{"compound": "Ca2CdCo3O6", "space_group": "Fmmm, orthorhombic", "method": "PBE+U", "formation energy [eV/atom]": -1.76}
{"compound": "otavite (CCdO3)", "space_group": "R-3c, rhombohedral", "system": "-1.2% (10-10) biaxial strain", "method": "DFT-PBE", "calculated smallest direct gap [eV]": 3.631}
{"compound": "LiBaH3", "space_group": "Pm-3m", "method": "SevenNet-0+D3(BJ) (machine-learned potential)", "longitudinal speed of sound in a polycrystal [km/s]": 4.658, "transverse speed of sound in a polycrystal [km/s]": 2.819, "elastic Debye temperature [K]": 401.9}
{"compound": "Al2As5B2In4Sb3", "space_group": "P1, triclinic", "method": "PET-OMAD-S+D3(BJ) (machine-learned potential)", "transverse speed of sound in a polycrystal [km/s]": 2.240, "elastic Debye temperature [K]": 258.9}